Simulation summary

Al4GeS7 (Pmn2_1, orthorhombic) by r2SCAN => band center of the strongest IR absorption 410 cm-1, integrated IR intensity (strongest peak) 1156 km/mol, sum of infrared (IR) band intensities 5880 km/mol, highest longitudinal-optic (LO) polar mode frequency 553 cm-1
alpha-tin monosulfide, free carriers (electrons) by r²SCAN with spin–orbit coupling (remark: The undoped crystal's own electrons and holes change the coefficient by 10 μV/K or more up to 10¹⁸ per cm³ at 900 K, and the second set's often at heavier doping and lower temperature too. Those values hang on the gap, and on giving electrons and holes the same relaxation time. r2SCAN usually makes a gap too narrow. HSE06 gives these bands a gap of 1.17 eV) => maximum PF/τ at room temperature with a Seebeck coefficient of at least 100 μV/K in magnitude 4.7 ×10¹⁰ W/(m K² s), maximum PF/τ at 600 K with a Seebeck coefficient of at least 100 μV/K in magnitude 45 ×10¹⁰ W/(m K² s)
NaYS2 (R-3m) by r2SCAN => electron polaron coupling constant α 1.88, electron polaron binding energy 77 meV, electron effective mass including polaronic renormalisation 0.84 m_0, dimensionless Fröhlich hole–phonon coupling constant 2.25, stabilisation energy of the hole polaron 92 meV, effective mass of the hole polaron 1.5 m_0
BaCuP2O7 (P-1), at 600 K by r2SCAN => median v_g (heat carriers, lowest-κ direction) 1.7 km/s, τ_median of heat carriers along the axis of smallest κ 4.3 ps